Calculated properties

Calculations on the gas-phase reaction HfCp2Br2 → HfCp2Br + Br with a collision-limit estimate on ωB97M-V//PBE0-D3(BJ) (remark: not checked against measurements) yield a maximum possible log10 k∞ at 200 °C, k∞ in s⁻¹ of -24.1, a maximum possible log10 k∞ at 300 °C, k∞ in s⁻¹ of -16.9 and a maximum possible log10 k∞ at 400 °C, k∞ in s⁻¹ of -11.9.
With ωB97M-V//ωB97X-D3(BJ), we obtain for gaseous AlH2(NHMe) (name: dihydrido(methylamido)aluminium) (remark: the ion is at best metastable) an aluminum 3p content of the orbital containing the added electron in the relaxed negative ion of 65 %, an aluminum 3s content of the orbital containing the added electron in the relaxed negative ion of 12 %, a nitrogen 2p content of the orbital containing the added electron in the relaxed negative ion of 8 %, a hydrogen 1s content of the orbital containing the added electron in the relaxed negative ion of 6 %, a fraction of the excess-electron orbital not spanned by the occupied free-atom shells at the anion equilibrium geometry of 10 % and an RMS orbital radius of the additional electron in the relaxed negative ion of 2.5 Å.
Calculations on lutetium molybdenum antimonide (Lu6MoSb2) in P-62m, hexagonal (structure optimized with r2SCAN) with LAK + Boltzmann transport with a constant mean free path (remark: not checked against measurements; without dispersion, so weakly bound layers or chains may lie too far apart) yield a transverse Lorentz-force magnetoresistance Δρ/ρ (mean over three axes, B × MFP = 100 T nm) of 4.2 %, a transverse Lorentz-force magnetoresistance Δρ/ρ (mean over three axes, B × MFP = 1000 T nm) of 170 %, a longitudinal orbital magnetoresistance Δρ/ρ at Bℓ = 100 T nm, averaged over three axes of 1.6 % and a longitudinal orbital magnetoresistance Δρ/ρ at Bℓ = 1000 T nm, averaged over three axes of 27 %.
With transition-state theory on optB88-vdW//r2SCAN+rVV10, we obtain for the reaction O-H* + MoCl5 → O-MoCl4* + HCl on Cu2O(100) with 5.6 bridging OH per nm² (a model of copper's native oxide) (1.43 nm² cell, gas at 10 Pa) (remark: r2SCAN+rVV10 missed its lab check on sticking probabilities; a lower path may exist; an electron probably moves on adsorption; includes a rearrangement of the surface) an activation energy for reaction out of the adsorbed state from the Arrhenius equation at 250 °C of 0.26 eV and a log10(k/s⁻¹) from the adsorbed state at 250 °C of 11.0.
Calculations on the reaction H* + H* → H2(g) (recombinative desorption) at two neighbouring top atoms (C-H and C-H) on 4H-SiC(000-1):H (0.98 nm² simulation cell) with RPBE//r2SCAN+rVV10 (remark: r2SCAN+rVV10 missed its lab check on barriers; a spin crossing wasn't calculated; its electronic state is in doubt) yield a reverse reaction barrier relative to the adsorbed product state of 0.39 eV.
With ωB97M-V//ωB97X-D3(BJ), we obtain for gaseous Si(CH2Ph)Cl3 (name: (benzyl)trichlorosilane) a chlorine 3p content of the orbital containing the added electron in the relaxed negative ion of 35 %, a silicon 3p content of the orbital containing the added electron in the relaxed negative ion of 30 %, a silicon 3s content of the orbital containing the added electron in the relaxed negative ion of 25 %, a fraction of the excess-electron orbital not spanned by the occupied free-atom shells at the anion equilibrium geometry of 5 % and an RMS orbital radius of the additional electron in the relaxed negative ion of 2.1 Å.
Calculations on AlH3(N(CH3)3) adsorbed on Al/Ni-terminated NiAl(110) precovered with 6.4 Cl per nm² (0.94 nm² cell) with optB88-vdW//rev-vdW-DF2 (remark: the same calculation in rev-vdW-DF2 missed its lab check on clean surfaces; the layer rearranges into a higher form than its reference, and a lower one may exist; the search may have missed a lower arrangement of the layer) yield an adsorption energy E_ads (negative = bound) of -2.68 eV and a shift in adsorption energy vs. the clean surface (positive if weaker) of -0.85 eV.
Calculations on Ge-H oxidation of GeH3-H by H2O2(aq) (etchant conc. 1 M, single-step oxidation, 3 added explicit H₂O) with PBE0-D3(BJ)/SMD//B3LYP-D4 (remark: this method missed its lab check; B3LYP-D4 and ωB97M-V disagree, so the saddle may be misplaced; ωB97M-V's barriers for Ge and SiGe are far above those from measured etch rates) yield a maximum Gibbs energy rise from the reactants or any minimum to a later transition state at 25 °C of 132.0 kJ mol⁻¹ and a log10 of the Eyring rate constant per bond (s⁻¹) at 25 °C and 1 M etchant of -10.3.
With B3LYP-D4/C-PCM with no outer waters, we obtain for the monocation [Ta(OH)4(H2O)2]⁺ in water solution (distorted octahedron, spin multiplicity 1) a largest harmonic wavenumber of 3823 cm-1.
With hybrid DFT (HSE06), we obtain for interstitial Ru (Ru_i) in α-aluminum fluoride in R-3c, rhombohedral (remark: a lower state may be missing; less sure for a partly filled d or f shell; the host's gap may be too narrow; the guest may have taken a host atom's site; this method missed its lab check) a triple donor level (2+/3+) above Ev of 3.56 eV and a triple donor level (2+/3+) below Ec of 6.97 eV.
Calculations on the reaction O-H* + InMe3 → O-InMe2* + CH4 (first ligand exchange) on α-cristobalite SiO2(101) with 4.9 single silanols per nm² (1.63 nm² cell) with r2SCAN+rVV10 yield a transition-state interatomic distance of the H–C bond made in the reaction of 1.54 Å, a transition-state interatomic distance of the In–O bond made in the reaction of 2.36 Å, a d(O–H) at the TS (bond cleaved) of 1.12 Å, a d(In–C) at the TS (bond cleaved) of 2.40 Å and a lower-bound estimate of the transition structure's imaginary frequency of 743 cm-1.
Calculations on the Σ59 (7-13)[11-2] symmetric tilt grain boundary in CsCl-type RuAl with DFT (PBEsol) (remark: not checked against measurements; may depend on the cell's size) yield a grain boundary energy per unit area of 1.749 J/m2.
Calculations on a surface W atom (bonded to 10 W, and to F and Mo of the adsorbate; level with the adsorbate-free surface's top heavy atom; one of 2 alike) beside the adsorbed product of the step MoF6 → MoF5* + F* on clean W(110) (areal coverage of 0.88 per square nanometer) with PBEsol ΔSCF on r2SCAN+rVV10 geometries (remark: its lab check passed, but had no case like this; the product may have lower forms) yield a W 4f7/2 BE (vs. EF, one-point calibration to experiment) of 31.35 eV and a W 4f7/2 core-level shift with respect to the substrate line of -0.05 eV.
With ωB97M-V//ωB97X-D3(BJ), we obtain for the gas-phase electron-impact dissociative ionization e + ReO2Br → ReOBr⁺ + O + 2e (remark: not checked against measurements) a minimum energy thermochemically required for the reaction at 0 K of 15.55 eV.
Calculations on the etch step (*Ge)(*GeH)(*Si)Si(OH) + H2O(g) → (*Ge)(*GeH)Si(OH)2 + *SiH (H2O breaking the Si-Si back bond) on Si0.5Ge0.5(100) fully covered by OH–Si–Ge–H dimers, with the adsorbates on alternating sides of the row (scission of the 2.36 Å bond at the Si center initially coordinated by one O (1.66 Å), one Si (2.36 Å) and two Ge (2.40, 2.47 Å), 1.22 nm² cell) with transition-state theory on rev-vdW-DF2//r2SCAN+rVV10 (remark: r2SCAN+rVV10 missed its lab check on barriers; one random arrangement of the alloy) yield a log base 10 of the number of barrier crossings per second per open site from the gas at 25 °C and 1 Torr of -15.5, a log base 10 of the number of barrier crossings per second per open site from the gas at 250 °C and 1 Torr of -8.2, a log base 10 of the number of barrier crossings per second per open site from the gas at 600 °C and 1 Torr of -4.2, a log10(k/s⁻¹) for barrier crossing from the adsorbed state at 25 °C of -14.5, a log10(k/s⁻¹) for barrier crossing from the adsorbed state at 250 °C of -3.1 and a log10(k/s⁻¹) for barrier crossing from the adsorbed state at 600 °C of 3.0.
Calculations on an O atom (neighbours In at 2.06 Å (which has 5 O), In at 2.07 Å (6 O), In at 2.10 Å (6 O)) in amorphous indium gallium oxide with an atomic In:Ga ratio of 3:1 (pristine structure from quench run 4, 1 eV line broadening, absolute energy scale set by the measured peak of ZnO) with LAK with a full core hole on r2SCAN geometries (remark: such values missed their lab check; a learned potential made the glass) yield an oxygen K-edge XAS onset (0.25 Mb cross-section threshold) of 531.38 eV, an E_centroid (O K-edge XAS, 528–548 eV) of 538.22 eV, an energy position of peak 1 of 2 in the O K-edge X-ray absorption near-edge structure of 533.3 eV and an O K-edge absorption peak energy (2nd of 2 peaks) of 538.6 eV.
With optB88-vdW//rev-vdW-DF2, we obtain for the reaction CHCHCHCC* + O* → CCHCHCC* + OH* on Mo(111) (remark: the same calculation in rev-vdW-DF2 missed its lab check) a transition-state energy relative to the separately adsorbed reactants of 0.93 eV.
With DFT (r2SCAN), we obtain for the Li-Ag-In compound Li2AgIn in F-43m, cubic (remark: not checked against measurements) a squared Drude plasma energy of 56.7 eV².
With hybrid DFT (HSE06), we obtain for a vacancy on an O site in a stack of m-HfO2(001) with TaN(001) electrodes on both sides (2.0 Å from the outermost atomic plane of the electrode at interface 1, coordinated by 2 Hf and 1 Ta, 7.5×10¹³ cm⁻²) (remark: one site in one model; the defect moves or rebonds away from this site; only its sign was checked against measurements) an electron Schottky barrier shift (positive if the effective work function rises) of 0.06 eV.
Calculations on Co(CO)3(NO) adsorbed on Co(0001) with rev-vdW-DF2 (remark: this method missed its lab check on binding energies; a ligand is bound by another atom than usual; some starts fell apart, so it may be short-lived) yield a harmonic Gibbs free energy of adsorption at 10 Pa and 200 °C of -1.41 eV, a harmonic Gibbs free energy of adsorption at 10 Pa and 300 °C of -1.10 eV and a harmonic Gibbs free energy of adsorption at 10 Pa and 400 °C of -0.79 eV.
With binary-encounter-Bethe (BEB) theory on Hartree-Fock orbitals with an ωB97M-V threshold, we obtain for gaseous HOCl (name: hypochlorous acid) a σ_max (total electron-impact ionization) of 4.92 Å².
Calculations on the reaction CH3C(C)CH3* → CH3C(C)CH2* + H* on Rh(111) with harmonic transition-state theory on optB88-vdW//rev-vdW-DF2 (remark: the same calculation in rev-vdW-DF2 missed its lab check on barriers) yield a log10(kf/s⁻¹) at 200 °C of 5.5, a log10(kf/s⁻¹) at 300 °C of 6.8, a log10(kf/s⁻¹) at 400 °C of 7.7 and a lg(k_rev/s⁻¹) at 300 °C, site-normalised, unit coverages of 7.1.
With r2SCAN+rVV10, we obtain for one Ga atom on defect-free freestanding single-layer InSe (remark: not checked against measurements; may not be converged) a cross-layer diffusion barrier starting at the landing site of 1.12 eV.
Calculations on one strontium atom on an unsupported, defect-free monolayer of 1T-SnS2 with r2SCAN+rVV10 (remark: this method missed its lab check) yield a binding strength at the deepest site, measured from the isolated atom (positive if bound) of 4.44 eV, a transition-state energy for penetration relative to the free atom of -1.60 eV, an energy relative to bulk Sr at its deepest site of -2.46 eV and an energy change on moving one Sr atom from the bulk to the transition state for crossing the sheet of 0.37 eV.
Calculations on a cluster of 6 Ta atoms on a WSe2 monolayer (lowest-lying isomer found, unreacted with the support) with r2SCAN+rVV10 (remark: this method missed its lab check) yield an E_form per atom (vs. bulk metal) of 2.94 eV, an E_bind per atom, free-atom reference (positive = stable) of 5.37 eV and an energy to split into supported clusters of 3 and 3 atoms of 6.80 eV.
Calculations on the gas-phase dipolar dissociation e⁻ + Fe(CO)4(OH2) → Fe(CO)4⁻ + H2O⁺ + e⁻ with r2SCAN-D4//ωB97X-D3(BJ) (remark: not checked against measurements; the double hybrid and the other functionals disagree) yield a minimum energy thermochemically required for the reaction at 0 K of 10.28 eV.
Calculations on gaseous Mo(N(CH3)2)Cl3 with ωB97M-V//ωB97X-D3(BJ) yield a 2S+1 (ground state) of 3.
With r2SCAN+rVV10, we obtain for the reaction WCl5 → WCl4* + Cl* on a-Al2O3 with an OH site density of 7.2 sites/nm² (1.11 nm² periodic slab model) (remark: an unconfirmed saddle; one patch of a glass that a learned potential made; other bonds change too; the slab has a lower form) a Bader partial charge on the reacting Al atom in the transition-state structure of 2.58 e, a Bader partial charge on the reacting O atom in the transition-state structure of -1.12 e, a Bader partial charge on the reacting W atom in the transition-state structure of 2.40 e and a Bader partial charge on the reacting Cl atom in the transition-state structure of -0.82 e.
With LAK on r2SCAN geometries, we obtain for an O atom (bonded to 4 Zn; 3.68 Å from the defect) at interstitial H (charge -1; as H on metal; nearest metals Zn at 1.7 Å, Zn at 1.8 Å, In at 2.7 Å, Zn at 2.7 Å and Zn at 2.9 Å) in amorphous In-Zn oxide (In:Zn = 1:3) (remark: such values missed their lab check; a learned potential made the glass; usually not the lowest form at this charge) a ¹⁷O quadrupole coupling constant (C_Q) of 3.06 MHz.
Calculations on cleavage along a (110) plane doped with Sb at Fe sites in Fe (iron) in Im-3m, cubic (Sb coverage 4.55 atoms nm⁻² or 1 per 4 primitive 1×1 cells, no net cell charge, cleavage through a 1.97 Å interlayer gap) with DFT (PBEsol) (remark: this method missed its lab check) yield a change in relaxed work of separation per Sb atom (bulk-to-surface segregation energy, negative if embrittling) of -2.58 eV and a relative shift of the relaxed separation work from the pure-crystal value of -32.0 %.
With CCSD(T)//ωB97X-D3(BJ), we obtain for the gas-phase electron-impact dissociative ionization e + SnCl(NH2)3 → Sn(NH2)3⁺ + Cl + 2e (remark: not checked against measurements; a structure keeps a stray imaginary mode) a minimum energy thermochemically required for the reaction at 0 K of 10.54 eV.
Calculations on SiBr3(ads) → SiBr2(ads) + Br(ads) on Si-terminated C54-phase TiSi2(111) with harmonic transition-state theory on optB88-vdW//rev-vdW-DF2 (remark: the same calculation in rev-vdW-DF2 missed its lab check on barriers) yield a log10(kf/s⁻¹) at 200 °C of 11.2, a log10(kf/s⁻¹) at 300 °C of 11.4, a log10(kf/s⁻¹) at 400 °C of 11.6 and a lg(k_rev/s⁻¹) at 300 °C, site-normalised, unit coverages of 10.9.